Compound & Case & Functional & Remark & Result \\
\hline
free-standing (001) slab of tetragonal (P42/nmc) ZrO$_2$ with 6 cation layers & indices for (a, b, c) = (3.6, 3.6, 5.2) Å, 1 NH$_3$(ads) per 26 Å² on each side & PBEsol on r2SCAN+rVV10 geometries & not checked against measurements; the film left that phase as it relaxed, and what it became depends on the search & slab energy in excess of the bulk crystal and free NH$_3$ at 0 K, divided by the total area of both surfaces 0.505 J m-2; energy with respect to the bulk monoclinic (P21/c) phase and isolated NH$_3$ at 0 K 214.4 meV per cation \\
isolated slab with 6 metal-atom layers built from bulk ferroelectric Pca21 Hf$_{0.5}$Zr$_{0.5}$O$_2$ in the (001) orientation & polar c axis, alternating Hf and Zr planes, 2 NH$_3$ adsorbed on each surface per 26 Å² cell, surfaces labeled by the as-cut polarization & r2SCAN+rVV10 & not checked against measurements; the film left that phase as it relaxed, and what it became depends on the search & slab energy in excess of the bulk crystal and free NH$_3$ at 0 K, divided by the total area of both surfaces 0.540 J m-2; energy with respect to the bulk monoclinic (P21/c) phase and isolated NH$_3$ at 0 K 187.8 meV per cation \\
isolated slab with 3 metal-atom layers built from bulk ferroelectric Pca21 HfO$_2$ in the (111) orientation & polar c axis, 4 O replaced with F (2 F per O) on each face of a 45 Å² surface cell & HSE06 on r2SCAN+rVV10 geometries & not checked against measurements; includes the effect of the field from its faces' net charge; it may have no barrier to the lower form; only metastable & slab excess energy over the bulk crystal and isolated HF and H$_2$O at 0 K, divided by the combined area of both faces -0.771 J m-2; E$_{rel}$ w.r.t. bulk monoclinic P21/c, HF(g) and H$_2$O(g) at 0 K -287.6 meV per cation; oxygen-to-fluorine substitution energy of the bare film per O replaced by 2 F (reactant HF, byproduct H$_2$O, negative if favorable) -1.441 eV \\